Simulation summary

formula & symmetry & case & theory & result \\
\hline
Al1 Ga1 In2 N4 & Imm2, No. 44 & -1% biaxial strain in the (001) plane & GFN1-xTB (tight binding) & volume 15.0 Å³ per atom \\
Ag2 Mn1 Sb2 Te6 & C2/m, No. 12 & - & DFT-r2SCAN & longitudinal speed of sound in a polycrystal 3.095 km/s; transverse speed of sound in a polycrystal 1.617 km/s; elastic Debye temperature 175.6 K \\
Ag2 Ge1 Te4 Zn1 & I4̄2m, No. 121 & - & PET-OMAD-S (machine-learned potential) & lowest optical phonon at the zone centre (negative if imaginary) 30.75 cm⁻¹ \\
Ag8 Ni1 & I4/mmm, No. 139 & -1.5% biaxial strain in the (001) plane & DFT-r2SCAN & lattice constant a 8.483 Å; lattice constant c 4.103 Å; density 10.37 g/cm³; mean distance to the nearest neighbour 2.769 Å; shortest distance from Ag to its first shell of neighbours 2.756 Å; longest distance from Ag to its first shell of neighbours 2.936 Å \\